Simulation summary

| formula | symmetry | theory | result |
|---|---|---|---|
| triclinic CaSb$_2$F$_{12}$ | No. 2 | r2SCAN+rVV10 | exfoliation energy per unit area 16.4 meV/Å²; E$_{exf}$ per atom 28 meV atom⁻¹; single-layer ionisation potential 11.31 eV |
| InSnSe3 | P-31m | r2SCAN+rVV10 | exfoliation energy per unit area 15.4 meV/Å²; E$_{exf}$ per atom 61 meV atom⁻¹; interlayer binding energy for an energetically more favourable stacking 18.7 meV/Å² |